At the r²SCAN+rVV10 level, Y7PdBr12 (space group R-3, no. 148) shows a 4d-projected electron count per Y site in the occupied bands of 1.8, an yttrium 4d band centre (filled states only, valence band top at zero) of -3.21 eV, a 4d-projected electron count per Pd site in the occupied bands of 8.9, a palladium 4d band centre (filled states only, valence band top at zero) of -4.15 eV, a 4p-projected electron count per Br site in the occupied bands of 5.4 and a bromine 4p band centre (filled states only, valence band top at zero) of -5.46 eV.
At the r²SCAN+rVV10 level, Ba2GdAlSe5 (space group P-1) shows a 5p-projected electron count per Ba site in the occupied bands of 6.0, a barium 5p band centre (filled states only, valence band top at zero) of -12.27 eV, a 5d-projected electron count per Gd site in the occupied bands of 1.8, a 4f-projected electron count per Gd site in the occupied bands of 7.1, a gadolinium 4f band centre (filled states only, valence band top at zero) of -4.40 eV and a 3p-projected electron count per Al site in the occupied bands of 1.8.